Calculated properties

1. AlCr(BO3)2 (R-3, No. 148), temperature: 300: r²SCAN+U four-phonon scattering fraction for heat-carrying modes at room temperature from the Boltzmann transport equation with r2SCAN+U 2.3 %, mean free path at which the normalized cumulative κph reaches 0.5 at room temperature in r²SCAN+U BTE calculations 57.9 nm